{"compound": "BH3(ads) → BH2(ads) + H(ads) on Ir(111) with 1.9 nm⁻² of preadsorbed hexafluoroacetylacetonate", "system": "1.61 nm² cell, hfac: hexafluoroacetylacetonate", "method": "r2SCAN+rVV10//rev-vdW-DF2", "remark": "the same calculation in rev-vdW-DF2 missed its lab check on clean surfaces' barriers; no saddle was found on the path; the clean surface's cell may differ in width; the clean surface's value is doubtful", "peak energy shift ΔE_peak vs. the clean surface (proposed path, gas-referenced energies) [eV]": 0.26}
{"compound": "the reaction NiCp(NO)* → Ni(Cp)* + NO* on Ni-terminated δ-Ni2Si(100) (axes b < a < c) precovered with 4.8 I per nm²", "system": "1.05 nm² cell", "method": "rev-vdW-DF2", "remark": "this method missed its lab check on clean surfaces' barriers; no saddle was found on the path; it binds differently on the clean surface", "peak energy shift ΔE_peak vs. the clean surface (proposed path, gas-referenced energies) [eV]": 1.18}
{"compound": "reaction Al(CH3)3* → Al(CH3)2* + CH3* on Al/Ir-terminated IrAl(110) precovered with 7.8 CH3 per nm²", "system": "A = 1.02 nm²", "method": "rev-vdW-DF2", "remark": "this method missed its lab check on clean surfaces' barriers; the surface itself rearranges; the layer rearranges into a higher form than its reference, and a lower one may exist; the clean surface was searched harder than the layer; getting through the layer probably has a higher barrier; no saddle was found on the path; it binds differently on the clean surface; the clean surface's value is doubtful", "peak energy shift ΔE_peak vs. the clean surface (proposed path, gas-referenced energies) [eV]": 3.04}
{"compound": "reaction Cu(Me-amd)* → Cu(CH3NC(CH3)NCH2)* + H* on Al-terminated θ-CuAl2(001) precovered with 15.7 Al per nm²", "system": "1.46 nm² cell, Me-amd: N,N'-dimethylacetamidinate", "method": "r2SCAN+rVV10//rev-vdW-DF2", "remark": "the same calculation in rev-vdW-DF2 missed its lab check on clean surfaces' barriers; the surface itself rearranges; the clean surface was searched harder than the layer; no saddle was found on the path; the clean surface's value is doubtful", "peak energy shift ΔE_peak vs. the clean surface (proposed path, gas-referenced energies) [eV]": 0.37}